Simulation summary

compound & space group & functional & remark & hole mass (harmonic mean over directions) [m_e] \\
\hline
BiLiOSr2 & P4/mmm & r2SCAN meta-GGA & doubtful: the gap is so narrow that the bands may be inverted & 0.116 \\